Simulation summary

| Compound | Symmetry | Case | measured | Method | Remark | Surface energy [J/m²] |
|---|---|---|---|---|---|---|
| (110) bcc tungsten surface | - | 8.9-Å-thick slab | W (Im-3m): mean surface energy = 2.9 J/m² (crystal-vapour) | PBE | doubtful: it includes the strain energy of another functional's geometry | 3.2 |
| (101̄0) Ni₆AuCu₂Sn₃ surface | P3̄m1 | 10.9-Å-thick slab | - | MACE-MPA-0 (machine-learned potential) | - | 1.3 |
| chalcopyrite AgInSe2 | I-42d | (110) surface, 10.9 Å film | - | PBE+D3(BJ) | doubtful: it includes the strain energy of another functional's geometry | 0.5 |
| (110) KNaSe surface | F4̄3m | 7.7-Å-thick slab | - | r²SCAN | - | 0.3 |
| IrPtGe2 | Pmn21 | (100) surface, 3.7 Å film | - | LDA | - | 1.3 |
| (001) MgPb surface | Pmma | 16.0-Å-thick slab | - | EAM (force field) | - | 0.5 |
| (112̄0) SnPbSi₆ surface | R3m | 12.3-Å-thick slab | - | PBE+SOC | doubtful: it includes the strain energy of another functional's geometry | 0.7 |
| (100) ZnAuGe₂ surface | Pmn2₁ | 6.0-Å-thick slab | - | revPBE | doubtful: it includes the strain energy of another functional's geometry | 0.2 |